- InGaZnO₄ in the amorphous phase, O atom (neighbours Ga at 1.81 Å (which has 4 O), Ga at 1.94 Å (5 O), In at 2.07 Å (5 O)), pristine structure from quench run 6: LAK ΔSCF on r2SCAN geometries (remark: not checked against measurements; a learned potential made the glass) core-level O 1s binding-energy shift (relative to its element's mean in the defect-free film) 0.33 eV